DFT results

| crystal | space group | method | result |
|---|---|---|---|
| BaAgRhCl6 | P312 | r2SCAN+rVV10 shifted to the HSE06 gap | E_onset (direct absorption, α = 1/μm) 3.02 eV; calculated optical absorption onset relative to Eg 0.16 eV; E_onset (direct absorption, α = 10/μm) 3.15 eV; α_direct at λ = 589 nm 0.00 per μm; photovoltaic efficiency limit of a 0.5 μm film from direct optical transitions 4.0 % |
| Mg14ZrCu | P-6m2 | DFT (r2SCAN) | nearest-neighbour Mg–Cu distance 2.98 Å; distance between nearest magnesium atoms 3.03 Å; nearest-neighbour Mg–Zr distance 3.12 Å |
| CaIrF6 | C2/m | hybrid DFT (HSE06) | calculated smallest valence-to-conduction band separation at the same k-point 2.17 eV |
| Ba3BiN | Pm-3m | r2SCAN+rVV10 | nearest-neighbour Ba–N distance 2.76 Å; nearest-neighbour Ba–Bi distance 3.90 Å |